formula	space group	system	theory	electronic density of states near the Fermi level (within about 0.4 eV) [states/eV per atom]
Zn7Au4Ca3	#2	neutral vacant Zn site (Va_Zn) (next to 4 Au, 4 Ca and 3 Zn), 28-atom cell	r2SCAN	0.390